Computed values

beta-Ga<sub>2</sub>O<sub>3</sub>, interstitial Zn atom, +2 charge state, 1 × 10²⁰ defects per cm³, excluding scattering by free carriers, isotropic average
functional: r2SCAN + T-matrix and Boltzmann transport
remark: this method missed its lab check on dopants that give free carriers; the defect's scattering is probably a little low
lattice thermal conductivity (LTC) at T = 200 K: 19.3 W/m-K
lattice thermal conductivity (LTC) at T = 400 K: 10.3 W/m-K
lattice thermal conductivity (LTC) at T = 600 K: 7.20 W/m-K

zinc-blende Ge<sub>0.5</sub>Si<sub>0.5</sub> [#216], interstitial N atom, modeled as ordered, q = +1 defects at 1E20/cm³, no phonon scattering by electrons or holes
functional: PBEsol (partly with r2SCAN force constants) + T-matrix and Boltzmann transport
remark: the same calculation in r2SCAN missed its lab check on dopants that give free carriers; rough, as its electronic state depends on the k-points; the real, disordered material conducts heat much less well; rough, as an atom is too loosely held to be harmonic; the force constants are rough
lattice thermal conductivity (LTC) at T = 200 K: 46.9 W/m-K
lattice thermal conductivity (LTC) at T = 400 K: 29.3 W/m-K
lattice thermal conductivity (LTC) at T = 600 K: 22.4 W/m-K

cubic diamond (C), interstitial Fe atom, charge state +2, free-carrier scattering neglected, defect concentration 1 × 10²⁰ cm⁻³
functional: r2SCAN + T-matrix and Boltzmann transport
remark: this method missed its lab check on dopants that give free carriers
lattice thermal conductivity (LTC) at T = 200 K: 559 W/m-K
lattice thermal conductivity (LTC) at T = 400 K: 306 W/m-K
lattice thermal conductivity (LTC) at T = 600 K: 286 W/m-K

c-BN, H-for-N substitution, charge state 0, optimized geometry with off-center H, 1E20 defects/cc
functional: HSE06 (partly with r2SCAN force constants) + T-matrix and Boltzmann transport
remark: the same calculation in r2SCAN missed its lab check; from a small supercell, whose images affect the defect strongly; rough, as a distortion around the defect is nearly unstable
lattice thermal conductivity (LTC) at T = 200 K: 521 W/m-K
lattice thermal conductivity (LTC) at T = 400 K: 264 W/m-K
lattice thermal conductivity (LTC) at T = 600 K: 228 W/m-K

InN, vanadium-for-In substitution, +2 charge state, 1 × 10²⁰ defects per cm³, excluding scattering by free carriers, isotropic average
functional: r2SCAN + T-matrix and Boltzmann transport
remark: this method missed its lab check on dopants that give free carriers; the defect's scattering is probably a little low; the change in the bonds probably reaches beyond the atoms calculated
lattice thermal conductivity (LTC) at T = 200 K: 85.4 W/m-K
lattice thermal conductivity (LTC) at T = 400 K: 45.0 W/m-K
lattice thermal conductivity (LTC) at T = 600 K: 31.2 W/m-K

ZnInGaO<sub>4</sub> [#160], Ag-for-In substitution, ordered structure, neutral defect, 2 unpaired electrons, defect concentration 1 × 10²⁰ cm⁻³, directionally averaged
functional: r2SCAN + T-matrix and Boltzmann transport
remark: this method missed its lab check; leaves out scattering by the defect's spin or reorientation; the change in the bonds probably reaches beyond the atoms calculated; the real, disordered material conducts heat much less well
lattice thermal conductivity (LTC) at T = 200 K: 39.0 W/m-K
lattice thermal conductivity (LTC) at T = 400 K: 16.2 W/m-K
lattice thermal conductivity (LTC) at T = 600 K: 10.1 W/m-K

wurtzite BeO [P63mc], La on Be's site, charge +1, no free-carrier scattering, 1e20 defects/cm³, averaged over directions
functional: HSE06 (partly with r2SCAN force constants) + T-matrix and Boltzmann transport
remark: the same calculation in r2SCAN missed its lab check on dopants that give free carriers; the defect's scattering is probably a little low
lattice thermal conductivity (LTC) at T = 200 K: 130 W/m-K
lattice thermal conductivity (LTC) at T = 400 K: 105 W/m-K
lattice thermal conductivity (LTC) at T = 600 K: 82.6 W/m-K

beta-SiC, Co-for-Si substitution, charge state q = 0, spin S = 1/2, defect density 1×10²⁰ cm⁻³
functional: PBEsol (partly with r2SCAN force constants) + T-matrix and Boltzmann transport
remark: the same calculation in r2SCAN missed its lab check; leaves out scattering by the defect's spin or reorientation; rough, as its spin state depends on the k-points; rough, as an atom is too loosely held to be harmonic
lattice thermal conductivity (LTC) at T = 200 K: 89.9 W/m-K
lattice thermal conductivity (LTC) at T = 400 K: 80.5 W/m-K
lattice thermal conductivity (LTC) at T = 600 K: 66.0 W/m-K

bixbyite In<sub>2</sub>O<sub>3</sub>, Ba-for-In substitution, In site with S<sub>6</sub> symmetry, charge state -1, free-carrier scattering neglected, defect concentration 1 × 10²⁰ cm⁻³
functional: r2SCAN + T-matrix and Boltzmann transport
remark: this method missed its lab check on dopants that give free carriers; the defect's scattering is probably a little low
lattice thermal conductivity (LTC) at T = 200 K: 15.0 W/m-K
lattice thermal conductivity (LTC) at T = 400 K: 7.80 W/m-K
lattice thermal conductivity (LTC) at T = 600 K: 5.52 W/m-K

ZnO, Pd-for-Zn substitution, q = +1, S = 3/2, n<sub>def</sub> = 1×10²⁰ cm⁻³, without phonon–carrier scattering, orientational average
functional: r2SCAN + T-matrix and Boltzmann transport
remark: this method missed its lab check on dopants that give free carriers; the defect's scattering is probably a little low; leaves out scattering by the defect's spin or reorientation
lattice thermal conductivity (LTC) at T = 200 K: 47.4 W/m-K
lattice thermal conductivity (LTC) at T = 400 K: 24.2 W/m-K
lattice thermal conductivity (LTC) at T = 600 K: 15.9 W/m-K

Ge, I on a lattice site, charge state +1, free-carrier scattering neglected, defect concentration 1 × 10²⁰ cm⁻³
functional: HSE06 (partly with r2SCAN force constants) + T-matrix and Boltzmann transport
remark: the same calculation in r2SCAN missed its lab check on dopants that give free carriers; rough, as its electronic state depends on the k-points; the force constants are rough
lattice thermal conductivity (LTC) at T = 200 K: 37.5 W/m-K
lattice thermal conductivity (LTC) at T = 400 K: 23.4 W/m-K
lattice thermal conductivity (LTC) at T = 600 K: 17.3 W/m-K

rutile SnO<sub>2</sub>, Se-for-O substitution, neutral, Se relaxed off-center, defect concentration 1 × 10²⁰ cm⁻³, directionally averaged
functional: r2SCAN + T-matrix and Boltzmann transport
remark: this method missed its lab check
lattice thermal conductivity (LTC) at T = 200 K: 46.5 W/m-K
lattice thermal conductivity (LTC) at T = 400 K: 24.6 W/m-K
lattice thermal conductivity (LTC) at T = 600 K: 16.9 W/m-K

AlSb, La-for-Al substitution, neutral, off-site La, vacancy–interstitial-like, defect concentration 1×10²⁰ cm⁻³
functional: r2SCAN + T-matrix and Boltzmann transport
remark: this method missed its lab check; rough, as an atom is too loosely held to be harmonic
lattice thermal conductivity (LTC) at T = 200 K: 17.3 W/m-K
lattice thermal conductivity (LTC) at T = 400 K: 11.4 W/m-K
lattice thermal conductivity (LTC) at T = 600 K: 8.89 W/m-K

Si, I on a lattice site, q = +2, S = 1/2, n<sub>def</sub> = 1 × 10²⁰ cm⁻³, no scattering by free electrons or holes
functional: HSE06 (partly with r2SCAN force constants) + T-matrix and Boltzmann transport
remark: the same calculation in r2SCAN missed its lab check on dopants that give free carriers; leaves out scattering by the defect's spin or reorientation; from a small supercell, whose images affect the defect strongly
lattice thermal conductivity (LTC) at T = 200 K: 77.1 W/m-K
lattice thermal conductivity (LTC) at T = 400 K: 47.4 W/m-K
lattice thermal conductivity (LTC) at T = 600 K: 35.3 W/m-K

ZnTe, vacancy on Zn's site, charge state -2, free-carrier scattering neglected, defect concentration 1 × 10²⁰ cm⁻³
functional: PBEsol (partly with r2SCAN force constants) + T-matrix and Boltzmann transport
remark: the same calculation in r2SCAN missed its lab check on dopants that give free carriers; the defect's scattering is probably a little low; a lower structure may have been missed; this charge state may not be the stable one
lattice thermal conductivity (LTC) at T = 200 K: 13.2 W/m-K
lattice thermal conductivity (LTC) at T = 400 K: 8.12 W/m-K
lattice thermal conductivity (LTC) at T = 600 K: 5.69 W/m-K

β-Si<sub>3</sub>N<sub>4</sub>, P-for-N substitution, Wyckoff 6h (N), charge -2, P off-centre, without free-carrier scattering, 1e20 cm⁻³ defects, averaged over crystal directions
functional: PBEsol (partly with r2SCAN force constants) + T-matrix and Boltzmann transport
remark: the same calculation in r2SCAN missed its lab check on dopants that give free carriers; the defect's scattering is probably a little low; this method makes the pure crystal's conductivity far too high
lattice thermal conductivity (LTC) at T = 200 K: 95.2 W/m-K
lattice thermal conductivity (LTC) at T = 400 K: 53.0 W/m-K
lattice thermal conductivity (LTC) at T = 600 K: 38.5 W/m-K

GaSb, interstitial H atom, charge state +1, free-carrier scattering neglected, defect concentration 1 × 10²⁰ cm⁻³
functional: PBEsol (partly with r2SCAN force constants) + T-matrix and Boltzmann transport
remark: the same calculation in r2SCAN missed its lab check on dopants that give free carriers; the defect's scattering is probably a little low; the host's gap nearly or wholly closes in this functional; rough, as an atom is too loosely held to be harmonic
lattice thermal conductivity (LTC) at T = 200 K: 25.1 W/m-K
lattice thermal conductivity (LTC) at T = 400 K: 13.5 W/m-K
lattice thermal conductivity (LTC) at T = 600 K: 8.99 W/m-K